First-principles data

V_O plus 2 N replacing 2 neighboring O, near the a-SiO2/a-InGaZnO4 heterointerface, in the amorphous InGaZnO4, 1.2 Å away from interface 2
functional: HSE06
remark: one site in one model; this method missed its lab check
isotropic HFCC (14N) of the atom with the largest spin population, charge state +1: 34.6 MHz

N on O's site with added H near the interface of amorphous Al2O3 on amorphous InGaZn4O7, 6.4 Å into the amorphous InGaZn4O7 from interface 1
functional: HSE06
remark: one site in one model; this method missed its lab check
isotropic HFCC (14N) of the atom with the largest spin population, charge state +1: 30.3 MHz

V_O with added N near the a-HfO2/a-In2O3 interface, in the amorphous HfO2, 1.0 Å away from interface 1
functional: HSE06
remark: one site in one model; this method missed its lab check
isotropic HFCC (14N) of the atom with the largest spin population, charge state +4: 44.2 MHz

an O vacancy with 2 N in place of 2 O beside it near the interface of amorphous Al2O3 on amorphous InGa3Zn2O8, 0.3 Å into the amorphous InGa3Zn2O8 from interface 1
functional: HSE06
remark: one site in one model; this method missed its lab check
isotropic HFCC (14N) of the atom with the largest spin population, charge state +3: 18.1 MHz